Computed values

At the r2SCAN+U level, orthorhombic Ba4Mn3O10 [Cmce, no. 64] shows a MFP above which phonons contribute half of κ_L at 300 K from the Boltzmann transport equation with r²SCAN+U of 21.8 nm and a four-phonon contribution to the total scattering rate of heat-carrying phonons at 300 K (BTE, r2SCAN+U) of 10.0 %. At the r²SCAN level, a (111)-oriented monoclinic LaCuSe2 surface [P2_1/c, no. 14] shows a γ_surf of 0.49 J m⁻². At the r²SCAN level, tetragonal LaMg12 [I4/mmm, no. 139] shows a net magnetization of 0.00 Bohr magnetons per atom. At the HSE level, monoclinic Mg2CdZn2Te5 [C2, no. 5] shows a cell volume per atom of 32.1 Å³/atom.